## MgS₂ (Pa3̄, No. 205)
DD-r²SCANH results
DD-r²SCANH direct–fundamental gap difference E_g,dir − E_g: 0.18 eV

## BiScHf2O8 (P2)
DD-r²SCANH with spin-orbit coupling results
DD-r²SCANH direct–fundamental gap difference E_g,dir − E_g: 0.00 eV

## Li₄O₅Te (I4/m, No. 87)
DD-r²SCANH with spin-orbit coupling results
DD-r²SCANH direct–fundamental gap difference E_g,dir − E_g: 0.32 eV

## B4C (P21/m)
DD-r²SCANH results
DD-r²SCANH direct–fundamental gap difference E_g,dir − E_g: 0.32 eV